Simulation summary

B4 ZnO, Pd dopant on a Zn site, charge state +1, 3 unpaired electrons, free-carrier scattering neglected, defect concentration 1 × 10²⁰ cm⁻³, directionally averaged by PBEsol (partly with r2SCAN force constants) + T-matrix and Boltzmann transport (remark: the same calculation in r2SCAN missed its lab check on dopants that give free carriers; leaves out scattering by the defect's spin or reorientation) => lattice thermal conductivity κL at 300 K in the mass-only approximation for defect scattering 41.4 W m-1 K-1
initially bare anatase TiO2(001), after adsorbing 1.6 HF per nm², 1.28 nm² cell by r2SCAN+rVV10 (remark: a rebuilt layer, which a real surface needn't reach; the starting surface has a lower form) => mean net atomic charge (Bader) of added F with 1 Ti neighbours -0.67 e, average F-Ti distance for added F with 1 bonded Ti neighbors 1.809 angstrom
glassy HfOF2, ligand transfer F* + BCl3 → Cl* + BFCl2, which hands Cl to a top Hf atom (originally bonded to 6 F), cell area 1.39 nm² by transition-state theory on rev-vdW-DF2//r2SCAN+rVV10 (remark: r2SCAN+rVV10 missed its lab check on barriers; a lower path may exist; one site of one small amorphous model; the barrier may be largely the molecule's release from another site) => log10 of the rate per vacant site in s⁻¹ for barrier crossing from the gas phase, 1 Torr and 150 °C 0.3, log10 of the rate per vacant site in s⁻¹ for barrier crossing from the gas phase, 1 Torr and 250 °C 0.5, log10 of the rate per vacant site in s⁻¹ for barrier crossing from the gas phase, 1 Torr and 350 °C 0.6, log10 of the first-order rate constant in s⁻¹ for reaction of the adsorbed reactant at 150 °C 7.8, log10 of the first-order rate constant in s⁻¹ for reaction of the adsorbed reactant at 250 °C 8.8, log10 of the first-order rate constant in s⁻¹ for reaction of the adsorbed reactant at 350 °C 9.4
solid C8H20Sb2 (SMILES C[CH2][Sb]([CH2]C)[Sb]([CH2]C)[CH2]C), molecular crystal, space group P21/c, 4 formula units per primitive cell by rev-vdW-DF2 (remark: this method missed its lab check on differences between like compounds; melting and decomposition are ignored; the crystal's bond lengths may be wrong, to judge by measurements; the crystal's vibrations may need more k-points; the crystal's structure is less sure, from a coarse mesh; this functional's sublimation energies depend on the pseudopotentials) => decimal logarithm of the saturated vapour pressure in Pa at 25 °C -3.2, decimal logarithm of the saturated vapour pressure in Pa at 100 °C 0.7, decimal logarithm of the saturated vapour pressure in Pa at 150 °C 2.5, decimal logarithm of the saturated vapour pressure in Pa at 200 °C 3.9, sublimation temperature T_sub at a vapour pressure of 1 mmHg 412 K
substitutional fluorine impurity (F_O) in amorphous In-Ga-Zn-O of composition In:Ga:Zn = 1:3:2, relative to half a molecule each of F2 and O2, electron chemical potential at the CBM, O site originally bonded to Ga at 1.87, 1.87 and 1.88 Å by DFT (r2SCAN) (remark: a learned potential made the glass; not checked against measurements; one site in one model) => E_f (q = +1) -0.08 eV
HfZrO4 (space group P-1), Al in an interstitial position, chemically ordered alloy by DFT (r2SCAN) => nearest-neighbour Al–O distance, charge state 0 1.86 angstrom, nearest-neighbour Al–O distance, charge state -1 1.93 angstrom
gas-phase ligand exchange VOCl3 + Al(N(CH3)2)3 → VO(N(CH3)2)Cl2 + Al(N(CH3)2)2Cl by transition-state theory with Eckart tunneling on PW6B95-D3(BJ)//ωB97X-D3(BJ) (remark: not checked against measurements; one step's saddle wasn't found in DFT; overstated, as the saddle lies below the reactants) => log10 of the high-pressure-limit rate constant (cm³ molecule⁻¹ s⁻¹) at 100 °C -10.3, log10 of the high-pressure-limit rate constant (cm³ molecule⁻¹ s⁻¹) at 200 °C -11.5, log10 of the high-pressure-limit rate constant (cm³ molecule⁻¹ s⁻¹) at 300 °C -12.4, log10 of the high-pressure-limit rate constant (cm³ molecule⁻¹ s⁻¹) at 400 °C -12.9
zinc-blende InP (space group F-43m), Mg on In's site next to P on In's site, charge 0, spin 1/2, about C1 symmetry, nucleus: P with 3 P at 2.23 to 2.27 Å, part of the defect, 2.64 Å from the atom with the most spin by r2SCAN on HSE06 geometries (remark: the isotropic part lacks core polarization) => isotropic ³¹P hyperfine coupling constant 2189 MHz, axial hyperfine parameter b of phosphorus-31 (with A∥ = a + 2b) 34.2 MHz
Mn substituting for Cu at the coincidence interface of Al-terminated θ-CuAl2(001) with two sheets of graphene, a single solute atom per 1.08 nm², 3:20 in-plane cell ratio, misoriented by 15°, graphene strained 3.5%/-0.4% by rev-vdW-DF2 (remark: the same calculation in r2SCAN missed its lab check; an idealized interface, with no sites tried inside the graphene) => Δ(2γ_int) per solute atom in the Rice-Wang model, solute on the CuAl2 fracture surface (negative = embrittling) -0.04 eV
ZrN (space group Fm-3m), In migration by the interstitial mechanism by DFT (r2SCAN) => Bader atomic charge of indium in the transition-state configuration 0.39 e, In magnetic moment at the saddle point 0 μ_B, V_rel (saddle point) 32.5 Å³, minimum In-N distance at the transition state 2.09 angstrom, minimum In-Zr distance at the transition state 2.40 angstrom
WH(CH3)5 + SiH4 → WH2(CH3)4 + SiH3CH3 ligand-exchange transition state in the gas phase, along the singlet reaction coordinate by ωB97X-D3(BJ) => imag. freq. (abs. value) 220 cm⁻¹, W···Si separation in the additional bonding contact between the reactants 2.92 angstrom, Mayer bond order (MBO) of the additional W–Si bond linking the reactants 0.34, H···Si separation in the additional bonding contact between the reactants 1.85 angstrom, Mayer bond order (MBO) of the additional H–Si bond linking the reactants 0.20, Hirshfeld fragment charge (first reactant) 0.08 e
substitutionally Nb-doped MgZnO2 (Pmc21, 12.5% of Zn sites, 2.6×10²¹ cm⁻³), ordered alloy, neutral dopants (periodic supercell), pristine r2SCAN lattice, site symmetry Cs, spin-orbit coupling excluded by HSE06 on r2SCAN geometries (remark: not checked against measurements; the host is distorted throughout the cell; another form is close in energy, and other methods may prefer it) => computed bandgap from the top of the filled bands to the bottom of the empty bands in the doped cell, on the sampled k-mesh 1.760 eV
zinc-blende CdTe, P dopant on a Te site neighboring H in an interstitial position, charge 0, C3v symmetry, local vibrational mode: the highest of 4, mainly a stretch of P-H by RPBE at r2SCAN's lattice (remark: the structure may be metastable in r2SCAN) => harmonic mode frequency ω (64-site supercell, Brillouin zone sampled at one point) 2267 cm⁻¹
parallel heterobilayer of MgCl2 on HfS2 with AbC BcA stacking, site letters run upward, cations lowercase and anions uppercase, layers constrained to equal in-plane lattice constants by rev-vdW-DF2 (remark: not checked against measurements) => ΔE_stack vs. AbC AbC 8.96 meV per unit cell, vertical separation between the closest atomic planes of neighboring layers 3.126 angstrom, ΔV (top vacuum − bottom vacuum) 63.1 mV, frequency of the shearing vibration between rigid layers 14.9 cm⁻¹, LB mode frequency (rigid-layer approximation) 37.8 cm⁻¹
N_2O≡Si• dangling bond with added S, near the Si4O5N2/Si(001) interface, a-Si4O5N2 side of interface 1, d = 1.9 Å by HISS (remark: one site in one model; a lower structure may be missing; the same calculation in HSE06 missed its lab check) => energy of the 0/-1 charge transition level above the valence-band maximum of silicon 0.72 eV
amorphous indium zinc oxide with an atomic In:Zn ratio of 5:1, In atom (bonded to 5 O; to 4 O without the defect; 3.43 Å from the defect) at interstitial H (charge +1; as a hydroxyl; nearest metals In at 2.6 Å, In at 2.7 Å, In at 2.8 Å, In at 2.9 Å and In at 3.0 Å) by HSE06 on r2SCAN geometries (remark: such values missed their lab check, which had only other elements; a learned potential made the glass) => ¹¹⁵In quadrupolar coupling constant C_Q 322 MHz